First-principles data

Within B2GP-PLYP-D3(BJ)//ωB97X-D3(BJ), the gas-phase ion-pair formation e⁻ + ZnCl2(NMe3) → ZnCl(NMe3)⁺ + Cl⁻ + e⁻ (remark: not checked against measurements) is found to have a thermodynamic threshold energy at 0 K of 6.83 eV.
the gas-phase ionizing electron–OCH2CF3 collision yielding O + CF3CH2⁺ + 2e with the ion in a rearranged structure (parent molecule: 2,2,2-trifluoroethoxyl radical) was studied in PBE0-D3(BJ)//ωB97X-D3(BJ) (remark: not checked against measurements), where its thermodynamic threshold energy at 0 K equals 12.86 eV.
Within ωB97M-V//ωB97X-D3(BJ), the gas-phase dissociative electron attachment e⁻ + SiH(NSi2H6) → SiH + NSi2H6⁻ (remark: not checked against measurements) is found to have a thermodynamic threshold energy at 0 K of 1.71 eV.
Within r²SCAN-D4//ωB97X-D3(BJ), the gas-phase dissociative electron attachment e⁻ + AlH(NEtMe2) → Al(NEtMe2) + H⁻ (remark: not checked against measurements) is found to have a thermodynamic threshold energy at 0 K of 2.31 eV.
Within B2GP-PLYP-D3(BJ)//ωB97X-D3(BJ), ion-pair production in the gas phase (e + WSCl2 → WSCl⁺ + Cl⁻ + e) (remark: not checked against measurements; a ground state's spin is unsure; spin-contaminated) is found to have a thermodynamic threshold energy at 0 K of 9.28 eV.
Within PBE0-D3(BJ)//ωB97X-D3(BJ), the gas-phase DEA reaction e⁻ + BI → B + I⁻ (remark: not checked against measurements) is found to have a thermodynamic threshold energy at 0 K of 0.51 eV.
Within ωB97M-V//ωB97X-D3(BJ), the gas-phase dissociative ionization e⁻ + HfI(NMe2) → Hf(NMe2)⁺ + I + 2 e⁻ (remark: not checked against measurements) is found to have a thermodynamic threshold energy at 0 K of 9.47 eV.
Within B2GP-PLYP-D3(BJ)//ωB97X-D3(BJ), the gas-phase dissociative electron attachment e⁻ + AlEtCl → AlCl + C2H5⁻ (remark: not checked against measurements) is found to have a thermodynamic threshold energy at 0 K of 1.56 eV.
the gas-phase dissociative electron attachment e⁻ + MoO2Et → MoO2 + C2H5⁻ was studied in CCSD(T)//ωB97X-D3(BJ) (remark: not checked against measurements; some of this molecule's thresholds have a large triples correction), where its thermodynamic threshold energy at 0 K equals 3.38 eV.
the gas-phase ion-pair formation e⁻ + HfCp2(OMe) → HfCp2⁺ + OCH3⁻ + e⁻ was studied in ωB97M-V//ωB97X-D3(BJ) (remark: not checked against measurements), where its thermodynamic threshold energy at 0 K equals 8.83 eV.
Within PBE0-D3(BJ)//ωB97X-D3(BJ), the gas-phase dissociative ionization e⁻ + SiPhCl3 → SiCl3 + Ph⁺ + 2 e⁻ (remark: not checked against measurements) is found to have a thermodynamic threshold energy at 0 K of 12.46 eV.
Within r²SCAN-D4//ωB97X-D3(BJ), the gas-phase ion-pair formation e⁻ + MeOCH2CH2OMe → CH3OCH2CH2⁺ (rearranged) + OCH3⁻ + e⁻ (parent molecule: 1,2-dimethoxyethane) (remark: not checked against measurements) is found to have a thermodynamic threshold energy at 0 K of 7.86 eV.